{"formula": "4H-CSi", "sg": "P63mc", "case": "Mg_Si–v_C, 4H polytype, charge -1, spin 1/2, on the hexagonal site of C and the quasi-cubic site of Si, about Cs symmetry, nucleus: Si with 4 C at 1.88 to 1.89 Å, 3.03 Å from the atom with the most spin, mean of 2 alike", "xc": "PBEsol on HSE06 geometries", "spin density integrated over the atom's Voronoi cell [electrons]": 0.018}
{"formula": "monoclinic HfO2", "sg": "P21/c", "case": "Ti on Hf's site next to a vacancy of O, charge 0, spin 1, on the O site with 3 Hf at a mean 2.08 Å, about C1 symmetry, nucleus: Hf with 6 O at 2.01 to 2.24 Å, 3.35 Å from the atom with the most spin", "xc": "DD-PBE0 on HSE06 geometries", "spin density integrated over the atom's Voronoi cell [electrons]": 0.172}
{"formula": "beta-N4Si3", "sg": "P63/m", "case": "P_Si–v_N, charge -1, spin 1/2, on the N site with 3 Si at a mean 1.74 Å, about C1 symmetry, nucleus: Si with 4 N at 1.73 to 1.74 Å, 5.03 Å from the atom with the most spin", "xc": "PBEsol on HSE06 geometries", "remark": "this charge is never the stable one", "spin density integrated over the atom's Voronoi cell [electrons]": 0.015}
{"formula": "zinc-blende Si0.5Ge0.5", "sg": "F-43m", "case": "v_Si center, an ordered alloy, charge -2, spin 1, about C3v symmetry, nucleus: Si with 4 Ge at 2.40 to 2.44 Å, 4.45 Å from the atom with the most spin, mean of 3 alike", "xc": "r2SCAN on HSE06 geometries", "remark": "the ground state is unsure", "spin density integrated over the atom's Voronoi cell [electrons]": 0.017}
{"formula": "c-Si", "case": "C_i–F_i, charge 0, spin 1/2, about Cs symmetry, nucleus: Si with 4 Si at 2.32 to 2.36 Å, 3.29 Å from the atom with the most spin, mean of 2 alike", "xc": "r2SCAN on HSE06 geometries", "remark": "sensitive to the k-mesh", "spin density integrated over the atom's Voronoi cell [electrons]": 0.034}
{"formula": "N2OSi2", "sg": "Cmc21", "case": "v_Si center, charge -1, spin 1/2, about C1 symmetry, nucleus: Si with 1 O at 1.63 Å and 3 N at 1.71 to 1.74 Å, 1.71 Å from the atom with the most spin, the lower in isotropic coupling's size of 2 such", "xc": "r2SCAN on HSE06 geometries", "remark": "this charge is never the stable one", "spin density integrated over the atom's Voronoi cell [electrons]": 0.004}
{"formula": "alpha-quartz O2Si", "sg": "P3221", "case": "C_Si center, charge -1, spin 1/2, about C1 symmetry, nucleus: Si with 4 O at 1.60 to 1.63 Å, 2.9 Å from the atom with the most spin", "xc": "r2SCAN on HSE06 geometries", "remark": "this charge is never the stable one", "spin density integrated over the atom's Voronoi cell [electrons]": 0.022}
{"formula": "ZB InP", "case": "P_i center, charge 0, spin 1/2, about Cs symmetry, nucleus: In with 5 P at 2.53 to 2.93 Å, 2.93 Å from the atom with the most spin, mean of 2 alike", "xc": "PBEsol on HSE06 geometries", "spin density integrated over the atom's Voronoi cell [electrons]": 0.020}
{"formula": "cubic diamond (C)", "case": "v_C center, charge +1, spin 1/2, about C2v symmetry, nucleus: C with 3 C at 1.48 to 1.50 Å, with the most spin, mean of 2 alike", "xc": "r2SCAN on HSE06 geometries", "spin density integrated over the atom's Voronoi cell [electrons]": 0.517}